Sc₅GeSe₂S₃ [C2/m]
functional: HSE06 hybrid DFT
enthalpy of formation: -1.86 eV atom⁻¹

CoFeSi [P6̄2m], (101̄0) face, t_film = 10.1 Å
functional: HISS
calculated E_gap: 0.00 eV

GaLuB₂O₅N [P1], far configuration
functional: r2SCAN+D3(BJ)-ATM
calculated energy of the lowest unoccupied state relative to the highest occupied state: 1.791 eV

CrNb₅CN₅ [Pm], Ti_Nb defect (site 2 of 5), 1 out of 10
functional: r2SCAN meta-GGA
remark: not the ground state
lattice parameter a: 4.366 Å
cell length b: 4.358 Å
lattice parameter c: 6.996 Å
average distance from the dopant site to its 6 nearest neighbors: 2.176 Å
lattice volume change on a per-atom basis: -0.872 %

InMo₄GeC₂ [P6̄m2], Cl_C defect, 1 out of 8
functional: r2SCAN meta-GGA
density of states within about 0.4 eV of the Fermi energy: 0.526 states/eV per atom

ZrY₂CaAs₄ [P2/m], Na_Ca defect, 1 out of 4
functional: HSE06 hybrid DFT
density of states within about 0.4 eV of the Fermi energy: 0.177 states/eV per atom

InCsBr₂ [C2/c]
functional: r2SCAN meta-GGA
lattice parameter a: 10.53 Å
cell length b: 9.540 Å
lattice parameter c: 8.150 Å

Ag₇PtPd [P6̄]
functional: DFT-LDA
remark: doubtful: it includes the strain energy of another functional's geometry
enthalpy of formation: 0.06 eV atom⁻¹

lanthanum disilicate (La₂Si₂O₇) [P1], F_O defect (site 11 of 14), 1 out of 28
functional: r2SCAN meta-GGA
remark: doubtful: two programs disagree under PBEsol
net spin magnetisation per cell: 0.334 Bohr magnetons

Fe₂ErSi₂ [I4/mmm], (100) face, t_film = 3.9 Å
functional: DFT (PBEsol)
remark: doubtful
density of states within about 0.2 eV of the Fermi energy: 2.068 states/eV per atom

zinc(II) oxide (ZnO) [Pbca], neutral Znᵢ defect, zinc-rich, 32 atoms/cell
functional: HSE06 hybrid DFT
remark: doubtful: it includes the strain energy of another functional's geometry
defect formation energy: 3.49 eV

delta′-NbN [P63/mmc], As substituting for N, 1 in 18
functional: DFT (PBEsol)
substitution energy E_sub: 5.59 eV